Computed values

crystal & system & method & remark & Zn 2p3/2 binding energy (referenced to the vacuum level of the adsorbate-free surface, calibrated to one measured line) [eV] \\
\hline
bare wurtzite ZnO(10-10) & surface Zn atom (bonded to 2 O, and to 2 Cl of the adsorbate; 1.3 Å above the adsorbate-free surface's top heavy atom) beside the adsorbed product of the step TiCl3* → TiCl2* + Cl* (earlier: TiCl4 dissociates at its bond to Cl), coverage 0.75 per nm² & r²SCAN ΔSCF on r²SCAN+rVV10 geometries & its lab check passed, but had no case like this; its calibration, in a metal, may not carry over; the product may have lower forms & 1027.82 \\